{"formula": "α-quartz SiO2", "sg": "P3221", "case": "C on O's site, charge 0, spin 1, about C1 symmetry, nucleus: O with 2 Si at 1.61 to 1.62 Å, 2.79 Å from the atom with the most spin", "xc": "r2SCAN on HSE06 geometries", "remark": "in a test radical the isotropic part was over 25% off the all-electron value", "isotropic ¹⁷O HFCC [MHz]": -2.33, "b(¹⁷O) in A∥ = a + 2b [MHz]": -2.43}
{"formula": "m-HfO2", "case": "point defect S_O, charge +3, spin 1/2, on the O site with 3 Hf at a mean 2.08 Å, about C1 symmetry, nucleus: O with 1 S at 1.70 Å and 3 Hf at 2.21 to 2.33 Å, 1.7 Å from the atom with the most spin", "xc": "PBEsol on HSE06 geometries", "remark": "this charge is never the stable one", "isotropic ¹⁷O HFCC [MHz]": -18.8, "b(¹⁷O) in A∥ = a + 2b [MHz]": -22.1, "nuclear quadrupole coupling constant of ¹⁷O [MHz]": -6.60, "site spin magnetisation (Voronoi-cell integration) [electrons]": 0.132}
{"formula": "GaInO4Zn", "sg": "P2/m, no. 10", "case": "point defect O_i, Ga and Zn ordered in rows, charge +1, spin 1/2, about Cs symmetry, nucleus: O with 1 Zn at 2.00 Å and 3 In at 2.15 to 2.18 Å, 3.8 Å from the atom with the most spin, mean of 2 alike", "xc": "DD-PBE0 on HSE06 geometries", "remark": "the state is in doubt", "isotropic ¹⁷O HFCC [MHz]": -4.99, "b(¹⁷O) in A∥ = a + 2b [MHz]": -4.59, "nuclear quadrupole coupling constant of ¹⁷O [MHz]": 0.92, "site spin magnetisation (Voronoi-cell integration) [electrons]": 0.025}
{"formula": "sinoite (N2OSi2)", "case": "H_i–P_Si pair, charge +1, spin 1/2, about C1 symmetry, nucleus: O with 2 Si at 1.62 Å, 2.44 Å from the atom with the most spin", "xc": "r2SCAN on HSE06 geometries", "remark": "this charge is never the stable one; in a test radical the isotropic part was over 25% off the all-electron value", "isotropic ¹⁷O HFCC [MHz]": -18.9, "b(¹⁷O) in A∥ = a + 2b [MHz]": -4.14}
{"formula": "α-Al2O3", "sg": "R-3c", "case": "N on O's site next to a vacancy of Al, charge -3, spin 1/2, about C1 symmetry, nucleus: O with 3 Al at 1.76 to 1.85 Å, 2.7 Å from the atom with the most spin", "xc": "HSE06", "isotropic ¹⁷O HFCC [MHz]": -8.26, "b(¹⁷O) in A∥ = a + 2b [MHz]": -2.78, "nuclear quadrupole coupling constant of ¹⁷O [MHz]": 3.44, "EFG asymmetry parameter η": 0.46, "site spin magnetisation (Voronoi-cell integration) [electrons]": 0.015, "integrated s spin density inside the atomic PAW sphere [electrons]": 0.001}
{"formula": "cubic In2O3", "case": "point defect V_In, charge 0, spin 1/2, on the In site with 6 O at a mean 2.19 Å, about C2 symmetry, nucleus: O with 4 In at 2.16 to 2.23 Å, 2.78 Å from the atom with the most spin, mean of 2 alike", "xc": "DD-PBE0 on HSE06 geometries", "isotropic ¹⁷O HFCC [MHz]": -4.67, "b(¹⁷O) in A∥ = a + 2b [MHz]": -3.23, "nuclear quadrupole coupling constant of ¹⁷O [MHz]": -1.14, "site spin magnetisation (Voronoi-cell integration) [electrons]": 0.017}
{"formula": "hafnon (HfO4Si)", "case": "point defect Si_Hf, charge +1, spin 1/2, about C1 symmetry, nucleus: O with 1 Si at 1.63 Å and 2 Hf at 2.13 to 2.24 Å, 2.65 Å from the atom with the most spin", "xc": "r2SCAN on HSE06 geometries", "remark": "a lower, rearranged state exists; in a test radical the isotropic part was over 25% off the all-electron value", "isotropic ¹⁷O HFCC [MHz]": -6.28, "b(¹⁷O) in A∥ = a + 2b [MHz]": -7.64}
{"formula": "m-O2Zr", "case": "point defect N_O, charge 0, spin 1/2, on the O site with 3 Zr at a mean 2.09 Å, about C1 symmetry, nucleus: O with 3 Zr at 2.04 to 2.17 Å, 2.79 Å from the atom with the most spin", "xc": "r2SCAN on HSE06 geometries", "remark": "this charge is never the stable one; in a test radical the isotropic part was over 25% off the all-electron value", "isotropic ¹⁷O HFCC [MHz]": -13.3, "b(¹⁷O) in A∥ = a + 2b [MHz]": -6.48}
{"formula": "anatase (O2Ti)", "case": "H_i–N_O pair, charge +1, spin 1/2, about Cs symmetry, nucleus: O with 3 Ti at 1.94 to 1.96 Å, 2.9 Å from the atom with the most spin, mean of 2 alike", "xc": "r2SCAN on HSE06 geometries", "remark": "this charge is never the stable one; in a test radical the isotropic part was over 25% off the all-electron value", "isotropic ¹⁷O HFCC [MHz]": -7.08, "b(¹⁷O) in A∥ = a + 2b [MHz]": -5.33}
{"formula": "rutile SnO2", "sg": "P42/mnm", "case": "N on O's site next to a vacancy of O, charge +2, spin 1/2, about C2v symmetry, nucleus: O with 3 Sn at 2.04 to 2.07 Å, 3.45 Å from the atom with the most spin, mean of 2 alike", "xc": "r2SCAN on HSE06 geometries", "remark": "in a test radical the isotropic part was over 25% off the all-electron value", "isotropic ¹⁷O HFCC [MHz]": 0.36, "b(¹⁷O) in A∥ = a + 2b [MHz]": -0.81}
{"formula": "beta-N4Si3", "case": "O_i–C_N pair, charge 0, spin 1/2, on the N site with 3 Si at a mean 1.74 Å, about Cs symmetry, nucleus: O with 1 C at 1.37 Å, part of the defect and with the most spin", "xc": "r2SCAN on HSE06 geometries", "remark": "in a test radical the isotropic part was over 25% off the all-electron value", "isotropic ¹⁷O HFCC [MHz]": -76.0, "b(¹⁷O) in A∥ = a + 2b [MHz]": -103}
{"formula": "HfO4Zr", "sg": "Pc, no. 7", "case": "V_O–V_Hf pair, polar orthorhombic phase, Hf and Zr in alternate (001) planes, charge -3, spin 1/2, on the O site with 2 Hf and 1 Zr at a mean 2.11 Å, about C1 symmetry, nucleus: O with 2 Hf at 2.10 to 2.32 Å and 2 Zr at 2.14 to 2.25 Å, 2.25 Å from the atom with the most spin", "xc": "PBEsol on HSE06 geometries", "isotropic ¹⁷O HFCC [MHz]": -13.0, "b(¹⁷O) in A∥ = a + 2b [MHz]": -4.23, "nuclear quadrupole coupling constant of ¹⁷O [MHz]": -1.17, "site spin magnetisation (Voronoi-cell integration) [electrons]": 0.072}
{"formula": "β-Ga2O3", "sg": "C2/m, no. 12", "case": "point defect Ga_i, charge +2, spin 1/2, about Cs symmetry, nucleus: O with 4 Ga at 1.90 to 2.17 Å, 2.93 Å from the atom with the most spin", "xc": "r2SCAN on HSE06 geometries", "remark": "this charge is never the stable one; in a test radical the isotropic part was over 25% off the all-electron value", "isotropic ¹⁷O HFCC [MHz]": -78.3, "b(¹⁷O) in A∥ = a + 2b [MHz]": -9.64}